DFT results

gaseous Pt(CO)3(py)⁺, doublet, cation of: tricarbonyl(pyridine)platinum / ωB97X-D3(BJ) / shortest Pt-C distance (center to ligand): 1.954 Å / longest Pt-C distance (center to ligand): 2.005 Å / Pt-N distance: 2.170 Å / smallest C-Pt-C angle: 95 degrees / largest C-Pt-C angle: 156 degrees / smallest C-Pt-N angle: 89 degrees